Computed values

compound	space group	functional	energy of formation [eV per atom]	measured
orthorhombic AlTeI	Pnnm	r2SCAN+rVV10	-0.64	-
tetragonal titanium monotelluride	P4/nmm	r2SCAN+rVV10	-0.79	-
trigonal Bi2Te2Se	P-3m1	rev-vdW-DF2	-0.29	Bi2Te2Se (R-3m): formation enthalpy -112 kJ/mol, or -0.232 eV/atom
rhombohedral K2Al2Sb2O7	R-3m	GGA-PBEsol	-2.14	-